Calculated properties

- Mn2FeS3 [I4/mmm, tetragonal], (211) slab: r2SCAN (remark: perhaps lowered by a distortion) surface energy 0.55 J/m²